{"formula": "As₂Ir₂O₇", "sg": "Fd-3m", "xc": "DFT (LDA)", "enthalpy of formation [eV per atom]": -1.18}
{"formula": "InGaS₂", "sg": "P3m1", "case": "on the lattice of InGaSe2", "xc": "r2SCAN+D3(BJ)", "second-order elastic constant C13 [GPa]": 0.07, "second-order elastic constant C33 [GPa]": 2.94, "second-order elastic constant C44 [GPa]": 5.75, "Hill-averaged Poisson ratio": 0.118}
{"formula": "TiPdHg₂", "sg": "P4/mmm", "xc": "DFT (PBEsol)", "remark": "not the ground state; doubtful", "⟨v_F⟩ [10⁵ m/s]": 2.984}
{"formula": "Rb₂TiWN₄", "sg": "I-4", "case": "on the lattice of K2TiWN4", "xc": "PBEsol0+SOC", "theoretical bandgap [eV]": 3.56}
{"formula": "Zn2SnGeN4", "sg": "Pmn21", "case": "+1.5% biaxial strain in the (010) plane", "xc": "DFT (PBEsol)", "CBM effective mass [m₀]": 0.09}
{"formula": "Ta₅C₃Sb₂", "sg": "R-3m", "xc": "PET-OMat-S (machine-learned potential)", "remark": "without LO-TO splitting", "maximum zone-center phonon frequency (no LO-TO splitting) [1/cm]": 647}
{"formula": "In₅P₂Sb₃", "sg": "Immm", "xc": "GAM", "theoretical bandgap [eV]": 0.00}
{"formula": "Cr₂Al₉", "sg": "P2₁/c", "xc": "DFT (PBEsol)", "total magnetic moment per atom [Bohr magnetons per atom]": 0.09}
{"formula": "NaAlSiO₄", "sg": "C2", "xc": "HSE06+BSE", "E_b (lowest direct exciton) [eV]": 1.064, "BSE refractive index at 589 nm": 1.595, "measured": "NaAlSiO4 (nepheline, P63): refractive index 1.537 (at 589 nm)"}
{"formula": "Pt₄Co₄Ge", "sg": "I4/mmm", "xc": "hybrid DFT (HSE06)", "mean density of states in a window of roughly ±0.2 eV centred on E_F [states/eV per atom]": 0.352, "spin polarisation in the vicinity of the Fermi level [%]": -39.90, "largest local spin magnetic moment μ_spin [Bohr magnetons]": 2.178}
{"formula": "CuZn₂P₂O₈", "sg": "P-1", "xc": "DFT (PBEsol)", "total magnetic moment per atom [Bohr magnetons per atom]": 0.08}
{"formula": "Ta₃CrAl₂C₂", "sg": "P3m1", "xc": "DFT (PBEsol)", "second-order elastic constant C33 [GPa]": 327.0, "second-order elastic constant C44 [GPa]": 156.8, "Hill-averaged Poisson ratio": 0.236, "isotropic aggregate V_P [km s⁻¹]": 5.959, "speed of sound (shear waves, polycrystal) [km s⁻¹]": 3.502, "θ_D^el [K]": 487.2}
{"formula": "Ba₂SnWS₆", "sg": "Pmn2₁", "xc": "LAK", "remark": "doubtful: it includes the strain energy of another functional's geometry", "enthalpy of formation [eV per atom]": -1.25}
{"formula": "SrCu₂SiTe₄", "sg": "I222", "xc": "WC", "enthalpy of formation [eV per atom]": -0.35}
{"formula": "Ba₂InGaO₅", "sg": "Cm", "xc": "mBJ", "theoretical bandgap [eV]": 3.79}
{"formula": "ScTaS₄", "sg": "P2/m", "xc": "r2SCAN+D3(BJ)", "unit-cell parameter a [Å]": 5.758, "cell length b [Å]": 3.535, "c-axis length [Å]": 6.205, "calculated density [g/cm³]": 4.656, "mean NN distance [Å]": 2.455, "conventional unit cell angle β [°]": 90.02}
{"formula": "B7NP6", "sg": "R3m", "xc": "DFT (PBEsol)", "remark": "doubtful", "CBM effective mass [m₀]": 0.36}
{"formula": "NbZr₂C₂", "sg": "Immm", "xc": "hybrid DFT (HSE06)", "theoretical bandgap [eV]": 0.00}
{"formula": "AgMnO₂", "sg": "P-1", "xc": "hybrid DFT (HSE06)", "total magnetic moment per atom [Bohr magnetons per atom]": 0.00}
{"formula": "Y₂MnPd₄As₃", "sg": "P-4m2", "xc": "PBEsol+DMFT", "maximum dynamically screened moment of a d shell in the paramagnetic state [Bohr magnetons]": 3.965, "largest unscreened (instantaneous) d-shell local moment [Bohr magnetons]": 4.050}
{"formula": "Nb₈Ni", "sg": "Fmmm", "case": "at 4 GPa", "xc": "DFT (r2SCAN)", "mean density of states in a window of roughly ±0.2 eV centred on E_F [states/eV per atom]": 0.953}
{"formula": "C₁₂H₈AgN₅O₃", "sg": "C2", "case": "at 4 GPa", "xc": "MACE-MPA-0+D3(BJ) (machine-learned potential)", "remark": "doubtful: it relaxed to a cell whose proportions differ from the given one's by over 8%", "min. optical phonon freq. at Γ (imag. as negative) [1/cm]": 12.42}
{"formula": "MgTaOs₂", "sg": "P4/mmm", "xc": "HISS+SOC", "cell volume per atom [A^3/atom]": 15.3}
{"formula": "SmScP2", "sg": "R-3m", "xc": "DFT (PBEsol)", "enthalpy of formation [eV per atom]": -1.40}